Computed values

## NiAgZn₄ (C2/m, #12), (100) slab, 4.3 Å thin film
r2SCAN+rVV10 results
specific surface energy: 1.37 J/m2

## Hf₃Co₂Zn₃ (P6̄2m, #189), (101̄0) slab, 17.4 Å thin film
MACE-MPA-0 (machine-learned potential) results
specific surface energy: 2.08 J/m2

## HfRu2Ge (Fm-3m), (110) surface, 4.4 Å film
PBEsol results
specific surface energy: 2.12 J/m2

## CaHgSn (P63mc), (10-10) surface, 8.3 Å film
MACE-MPA-0 (machine-learned potential) results
specific surface energy: 0.76 J/m2

## Ca4In3 (R-3), (11-20) surface, 14.5 Å film
r²SCAN results
specific surface energy: 0.70 J/m2

## Li₂Ta₃N₅ (C2/m, #12), (001) slab, 9.6 Å thin film
PET-MAD-S 1.6 (machine-learned potential) results
remark: doubtful: the cell's symmetry or starting geometry may have kept it from a lower structure
specific surface energy: 2.08 J/m2

## YbFe₂Ge₂ (I4/mmm, #139), (100) slab, 7.7 Å thin film
HSE06 results
remark: doubtful: it includes the strain energy of another functional's geometry
specific surface energy: 1.12 J/m2

## Pd3Zn2Al2 (R-3m), (0001) surface, 13.6 Å film
r²SCAN results
specific surface energy: 1.24 J/m2

## MgYPd4Sn2 (R-3m), (10-10) surface, 5.3 Å film
r²SCAN results
specific surface energy: 1.11 J/m2

## ZrTaC (C2/m), (110) surface, 9.1 Å film
AM05 results
remark: doubtful: it includes the strain energy of another functional's geometry
specific surface energy: 2.97 J/m2

## BaAu₂InBi (I4̄m2, #119), (100) slab, 4.7 Å thin film
HSE06 results
remark: doubtful: it includes the strain energy of another functional's geometry
specific surface energy: 0.54 J/m2

## AlBAs2 (P-4m2), (100) surface, 12.8 Å film
r²SCAN results
specific surface energy: 0.84 J/m2